Computed values

* HgSiN2(11-20) surface in P3m1, 6.3 Å film: r2SCAN (remark: doubtful: the cells may differ in a second way, such as a distortion that only some of them made, so their differences needn't come from the stated change) conduction band minimum below the vacuum level 3.68 eV
* ordered Sn0.125Ge0.875 in Amm2, Sb replacing Sn (Sb_Sn), 1 in 4: PBE (remark: doubtful) density of states within about 0.4 eV of the Fermi energy 0.115 states/eV per atom
* bct tin(110) surface in I4/mmm, 5.0 Å film: PBEsol (remark: doubtful: it includes the strain energy of another functional's geometry) surface energy per unit area 0.38 J/m2; vs expt.: Sn (I41/amd): mean surface energy = 0.68 J/m² (solid at melting point)
* Fe2PtPd(110) surface in Pmmm, 8.7 Å film: LDA calculated bandgap energy 0.00 eV
* Ni2InSb in Pmn21: PET-OMat-S (machine-learned potential) (remark: doubtful: it relaxed to a cell whose proportions differ from the given one's by over 8%) atomic volume 16.9 Å3/atom
* Lu2O3, (0001) film, about 12 Å thick, with Se for the outermost O: PBE mean distance to the closest neighbouring atom 2.382 angstrom, thickness t measured between outermost atomic centres 11.89 angstrom, nearest-neighbor distance between a substituted site and the rest of the film 2.625 angstrom
* VMn in Pm-3m: LDA formation enthalpy -0.33 eV/atom
* In9Al2GaTe3Se9 in P31m: PBE+D3(BJ) mh* (harmonic average over directions) 0.164 m₀, Hill shear modulus 13.55 GPa, Young's modulus (Voigt–Reuss–Hill average) 34.55 GPa, highest Gamma-point phonon wavenumber of the calculated cell 357.3 1/cm, mixing enthalpy with respect to P3m1 In3GaTeSe3 and P3m1 In3AlTeSe3 -0.652 meV per atom
* Fe2Co3Ga in P4/mmm, neutral Co vacancy (next to 6 Co and 8 Fe), 24-atom cell, from the pure elements: PBEsol formation energy 1.76 eV
* B6C3SeS2, two-dimensional (2D) nanosheet: PBE (remark: doubtful) IP 4.80 eV
* ordered Zr0.5Ti0.5Se2 in P2/m, two-dimensional (2D) nanosheet, 1 layer: PBE+D3(BJ) work function 5.25 eV
* half-Heusler ZrPdSn(110) surface, 4.5 Å film: PBE IP 3.96 eV
* TaWMo2Se8 in P-6m2, neutral H interstitial, 36-atom cell, from the pure elements: PBE+D3(BJ) formation energy 0.84 eV
* Hf2Zr2C3N in R-3m, Bi replacing Hf (Bi_Hf), 1 in 8: r2SCAN substitution energy 7.19 eV
* ordered Zr0.5Ti0.5O2, (100)-oriented slab, about 8 Å thick, with Se for the outermost O: PBE+U calculated bandgap energy 2.77 eV
* BiSbSTe2 in R3m, two-dimensional (2D) nanosheet, 3 layers: PBE+D3 (remark: doubtful) work function 4.01 eV